DFT results

alpha-Ga₄GeO₈, Al_Ge | r²SCAN with HSE06 band edges | zero-phonon transition energy for electron capture by the q = 0 defect 2.77 eV | Franck–Condon shift for electron capture at charge 0 1.14 eV | mean phonon energy of the q → q − 1 electron-capture transition with q = 0 62 meV | lower-bound Huang-Rhys factor for capture of an electron by the defect with charge 0 18.4 | classical nonradiative multiphonon (NMP) barrier for electron capture in charge state 0 0.58 eV | vertical emission energy for radiative electron capture by the 0 state 1.63 eV